First-principles data

rhombohedral Sc₄Pd₂AuIn in R3̄m, #166 / r2SCAN meta-GGA / real permittivity ε′ at 633 nm -0.38 / imaginary permittivity ε″ at 633 nm 8.5
tetragonal HfTaGa₆ in P4/mmm, #123 / r2SCAN meta-GGA / real permittivity ε′ at 633 nm 19 / imaginary permittivity ε″ at 633 nm 23
Ta2VW5 in I4/mmm / r2SCAN meta-GGA / real permittivity ε′ at 633 nm -1.8 / imaginary permittivity ε″ at 633 nm 23
monoclinic Sc₂Ir₂Ga₃Ge in Cm, #8 / r2SCAN meta-GGA / real permittivity ε′ at 633 nm -2.8 / imaginary permittivity ε″ at 633 nm 19
trigonal LiPt₂CdGa₂ in P3̄m1, #164 / r2SCAN meta-GGA / real permittivity ε′ at 633 nm -18 / imaginary permittivity ε″ at 633 nm 13
SrIrPdGa2 in P4/nmm / r2SCAN meta-GGA / real permittivity ε′ at 633 nm -6.8 / imaginary permittivity ε″ at 633 nm 16
monoclinic ordered CuSe₀.₅S₁.₅ in Pm, #6 / r2SCAN meta-GGA / real permittivity ε′ at 633 nm -0.09 / imaginary permittivity ε″ at 633 nm 2.1
monoclinic ordered Y₂GeSe₀.₅S₀.₅ in P2/m, #10 / r2SCAN meta-GGA / real permittivity ε′ at 633 nm 4.7 / imaginary permittivity ε″ at 633 nm 10